{"compound": "bixbyite In2O3", "space_group": "Ia-3", "system": "Mg_In–Zn_In center, charge -1, spin 1/2, on the In site with 6 O at a mean 2.18 Å and the In site with 6 O at a mean 2.19 Å, about C1 symmetry, nucleus: In with 6 O at 2.14 to 2.26 Å, 2.26 Å from the atom with the most spin", "method": "hybrid DFT (HSE06)", "remark": "this charge is never the stable one; the isotropic part lacks core polarization", "A_iso(¹¹⁵In) [MHz]": -58.3, "¹¹⁵In anisotropic HF coupling A_aniso (A∥ = A_iso + 2A_aniso) [MHz]": -2.51}
{"compound": "ordered Ga0.25Al0.75P", "space_group": "P-43m", "system": "In_Ga, an ordered alloy", "method": "DFT (r2SCAN)", "indium Bader net charge at a total defect charge of 0 [e]": 0.95}
{"compound": "complex of NbClF4 with SiF(CH3)3 formed when NbF5 and SiCl(CH3)3 exchange ligands in the gas phase", "system": "singlet", "method": "r2SCAN-D4//ωB97X-D3(BJ)", "remark": "not checked against measurements", "enthalpy at 298 K with respect to the infinitely separated reactants [kJ/mol]": -67.0}
{"compound": "substrate-free HfO2 film with a thickness of 6 cation layers, cut parallel to the (100) plane of the polar Pca21 crystal", "system": "polar axis c, 1×2 cell, bare, doped with 2 Nd for Hf and 1 O vacancy per 51 Å² cell, dopants in the second cation layer", "method": "r2SCAN on r2SCAN+rVV10 geometries", "remark": "not checked against measurements; the doped film is only metastable", "Nd solution energy with hexagonal Nd2O3 as source and monoclinic HfO2 as sink [eV per Nd]": 0.650, "vacuum-level step change ΔΔE_vac (doped minus undoped, dopant side minus opposite side) [eV]": -0.96}
{"compound": "hexagonal SiC (4H, P6₃mc) with 1.3×10²¹ Mn atoms/cm³ occupying 2.78% of the Si positions", "system": "periodic array of neutral dopants, site beside 4 C (quasi-cubic), at the undoped r2SCAN lattice, site symmetry 3m, no spin-orbit coupling", "method": "TASK on r2SCAN geometries", "remark": "not checked against measurements; another form is close in energy, and other methods may prefer it", "calculated average energy above EV of the second-lowest majority-spin defect band in the gap [eV]": 1.48, "calculated second-lowest majority-spin gap impurity band minimum relative to the VBM [eV]": 1.15, "calculated E_top − E_VBM of the second-lowest majority-spin impurity band in the gap [eV]": 1.64, "filling of the second-lowest majority-spin impurity band in the gap [%]": 7, "percentage of the second-lowest majority-spin gap impurity band residing on the Mn atom [%]": 44, "contribution from atoms neighbouring the Mn impurity to the second-lowest-lying majority-spin defect band in the gap [%]": 29}
{"compound": "amorphous oxide with a metal composition of In:Ga:Zn = 5:1:6", "system": "H atom (neighbours In at 1.71 Å (which has 4 O), Zn at 2.05 Å (4 O); nearest O at 2.31 and 2.39 Å) at an O vacancy with one H 3.3 Å away (charge -1; as H on metal; the missing O was bonded to 2 In and 2 Zn; the metals nearest to the vacant site are In at 1.6 Å, Zn at 1.8 Å, Zn at 2.0 Å, Zn at 2.3 Å and Zn at 3.6 Å)", "method": "LAK on r2SCAN geometries", "remark": "such values missed their lab check, which had only other elements; a learned potential made the glass; it may ionize in a larger cell; metals trap two of the electrons, and in HSE06 such forms are almost never as stable as charge +1", "²H QCC (C_Q) [MHz]": 0.080, "EFG asymmetry parameter η": 0.01}
{"compound": "SiC", "space_group": "F-43m", "system": "substitutional Ga on the Si site at the C-core 30° Shockley partial, Burgers vector 1/6⟨112⟩, line along ⟨110⟩, glide plane (111), core structure: glide set, with its core atoms paired along the line, one defect per 12.3 Å of line", "method": "DFT (r2SCAN)", "remark": "this method missed its lab check in Si", "binding energy to the dislocation (positive = attractive) at a Fermi level 0.49 eV above the VBM [eV]": 0.55, "binding energy to the dislocation (positive = attractive) at a Fermi level 1.72 eV above the VBM [eV]": 0.45}
{"compound": "GaN", "system": "P_N–Be_i center, charge +1, spin 1/2, about Cs symmetry, nucleus: Ga with 4 N at 1.93 to 2.02 Å, 3.74 Å from the atom with the most spin, mean of 2 alike", "method": "r2SCAN on HSE06 geometries", "remark": "this charge is never the stable one", "⁶⁹Ga quadrupole coupling constant [MHz]": 23.2, "∫(ρ↑ − ρ↓) dV over the atom's Voronoi cell [electrons]": 0.010}
{"compound": "amorphous oxide with a metal composition of In:Ga:Zn = 3:1:1", "system": "In atom (neighbours O at 2.09, 2.12, 2.17, 2.24 and 2.25 Å; nearest metal Ga at 2.97 Å; 6.62 Å from the defect) at an O vacancy holding one H (charge 0; as H on metal; the missing O was bonded to 2 In and 2 Zn; nearest metals Zn at 1.9 Å, In at 2.3 Å, In at 2.3 Å, Zn at 2.5 Å and Zn at 3.1 Å)", "method": "HSE06 on r2SCAN geometries", "remark": "not checked against measurements; a learned potential made the glass; it may ionize in a larger cell; this method's Ga and In couplings were 30 to 70% too small in two measured radicals; the isotropic part lacks core polarization; this form is never the stable one in HSE06", "¹¹⁵In Fermi contact hyperfine coupling [MHz]": 83.0, "weakest principal hyperfine coupling to the indium-115 nucleus [MHz]": 82.0, "¹¹⁵In A-tensor principal value (middle by absolute value) [MHz]": 82.0, "largest-magnitude eigenvalue of the In-115 hyperfine matrix [MHz]": 85.0}
{"compound": "a-Si2N2O bearing 1.7 NH2, 3.4 OH and 3.4 NH per nm²", "system": "recoil ejection of O from the surface, kick along the outward normal to the O atom, which has 2 O-Si bonds to the surface and lies 2.79 Å below the highest atom, 1.18 nm² cell at 0 K", "method": "PBEsol on r2SCAN geometries", "remark": "not checked against measurements; a learned potential made the glass", "frozen-geometry removal energy E_rem of neutral O [eV]": 9.73}
{"compound": "clean (110) surface of RuO2", "system": "reaction H2 → H* + H* (dissociative adsorption), 1.18 nm² cell", "method": "transition-state theory on RPBE//r2SCAN+rVV10", "remark": "r2SCAN+rVV10 missed its lab check on barriers; its electronic state is in doubt; r2SCAN+rVV10's magnetism here may be an artefact", "log10 of the rate in s⁻¹ per unoccupied site for gas-phase reactant at 1 Torr crossing the barrier at 100 °C": -0.2, "log10 of the rate in s⁻¹ per unoccupied site for gas-phase reactant at 1 Torr crossing the barrier at 200 °C": 0.5, "log10 of the rate in s⁻¹ per unoccupied site for gas-phase reactant at 1 Torr crossing the barrier at 300 °C": 1.0, "log10 of the rate in s⁻¹ per unoccupied site for gas-phase reactant at 1 Torr crossing the barrier at 400 °C": 1.4}
{"compound": "single O2 molecule on an intact free-standing monolayer of InSe", "system": "in its physisorption well", "method": "RPBE-D3(0) on r2SCAN+rVV10 geometries", "remark": "the molecule can also react with the sheet", "total m_spin [μ_B]": 2}